{"compound": "Zn2AgBO4", "space_group": "I-42m, no. 121", "method": "G0W0 from r²SCAN, with spin-orbit coupling where it matters, at 300 K", "density-of-states mass of the electrons by G0W0 [mₑ]": 0.29}
{"compound": "La2OSe2", "space_group": "P21/c, no. 14", "method": "strained cells' stresses (r²SCAN+rVV10)", "longitudinal modulus, as AMSET was given it [GPa]": 120}
{"compound": "NiGe", "space_group": "P213, no. 198", "method": "DFT-r2SCAN", "density [g/cm³]": 8.55, "cohesive energy [eV/atom]": 4.35, "states at Fermi level [per eV per atom]": 0.244}
{"compound": "Mo8ZnO10", "space_group": "I41md, no. 109", "method": "DFT-r2SCAN", "volume [Å³ per atom]": 11}
{"compound": "Sn3Mg6La2", "space_group": "P-62m, no. 189", "method": "DFT-r2SCAN", "bulk modulus [GPa]": 49}
{"compound": "PdMgCa", "space_group": "Pnma, no. 62", "method": "DFT-r2SCAN", "ratio of the second-greatest to the greatest of the three principal plasma energies": 0.94, "share of sunlight that a flat surface absorbs [%]": 30, "transmittance of daylight through a film 10 nm thick [%]": 40, "plasmonic quality −ε1/ε2 at 633 nm": 1.25, "reflectance at 633 nm [%]": 74, "contrast of the reflectance between polarisations at 633 nm [points]": 3}
{"compound": "MgZrN2", "space_group": "I41/amd", "system": "(100) surface", "method": "DFT-r2SCAN", "surface energy [J/m²]": 1.3}
{"compound": "CoMnGe", "space_group": "Pnma, no. 62", "method": "DFT-r2SCAN", "ratio of the second-greatest to the greatest of the three principal plasma energies": 0.90, "share of sunlight that a flat surface absorbs [%]": 46, "transmittance of daylight through a film 10 nm thick [%]": 21, "plasmonic quality −ε1/ε2 at 633 nm": 0.00, "reflectance at 633 nm [%]": 55, "contrast of the reflectance between polarisations at 633 nm [points]": 4}